Calculated properties

## YCuZrS4 (Imma, No. 74)
r2SCAN results
averaged Y self-IFC: 155 N/m
averaged Cu self-IFC: 47 N/m
averaged Zr self-IFC: 157 N/m
averaged S self-IFC: 122 N/m

## BaMnGe (P4/nmm, No. 129)
r2SCAN results
averaged Ba self-IFC: 61 N/m
averaged Mn self-IFC: 78 N/m
averaged Ge self-IFC: 87 N/m

## Cu2ZnGeSe2S2 (Fmm2, No. 42)
r2SCAN results
averaged Cu self-IFC: 69 N/m
averaged Zn self-IFC: 92 N/m
averaged Ge self-IFC: 204 N/m
averaged Se self-IFC: 146 N/m
averaged S self-IFC: 150 N/m

## Ni3B (Cmcm, No. 63)
r2SCAN results
averaged Ni self-IFC: 179 N/m
averaged B self-IFC: 162 N/m

## Cs3Cr2Cl9 (P63/mmc, No. 194)
r²SCAN+U+rVV10 results
averaged Cs self-IFC: 30 N/m
averaged Cr self-IFC: 226 N/m
averaged Cl self-IFC: 78 N/m

## NaTlNiF6 (P-31c, No. 163)
r²SCAN+U results
averaged Na self-IFC: 49 N/m
averaged Tl self-IFC: 296 N/m
averaged Ni self-IFC: 243 N/m
averaged F self-IFC: 104 N/m

## BaLu2O4 (Pnma)
r2SCAN results
averaged Ba self-IFC: 133 N/m
averaged Lu self-IFC: 231 N/m
averaged O self-IFC: 144 N/m

## Ag2B2SeS3 (C2, No. 5)
r2SCAN results
averaged Ag self-IFC: 51 N/m
averaged B self-IFC: 194 N/m
averaged Se self-IFC: 165 N/m
averaged S self-IFC: 200 N/m

## BaCu2O3 (Cmmm, No. 65)
r2SCAN results
averaged Ba self-IFC: 101 N/m
averaged Cu self-IFC: 230 N/m
averaged O self-IFC: 149 N/m

## MgHf3N4 (Pm-3m)
r2SCAN results
averaged Mg self-IFC: 145 N/m
averaged Hf self-IFC: 260 N/m
averaged N self-IFC: 220 N/m

## Li2CeMgSe4 (P2/m, No. 10)
r2SCAN results
averaged Li self-IFC: 16 N/m
averaged Ce self-IFC: 165 N/m
averaged Mg self-IFC: 52 N/m
averaged Se self-IFC: 79 N/m

## VOF (P21, No. 4)
r²SCAN+U results
averaged V self-IFC: 321 N/m
averaged O self-IFC: 229 N/m
averaged F self-IFC: 123 N/m

## Fe3Al2Si4 (Cmcm)
r2SCAN results
averaged Fe self-IFC: 250 N/m
averaged Al self-IFC: 167 N/m
averaged Si self-IFC: 200 N/m

## PtSi3P2 (P1)
r2SCAN results
averaged Pt self-IFC: 261 N/m
averaged Si self-IFC: 226 N/m
averaged P self-IFC: 238 N/m

## TeSe2 (R-3m, No. 166)
r²SCAN+rVV10 results
averaged Te self-IFC: 93 N/m
averaged Se self-IFC: 67 N/m

## W3Mo (Immm, No. 71)
r2SCAN results
averaged W self-IFC: 286 N/m
averaged Mo self-IFC: 280 N/m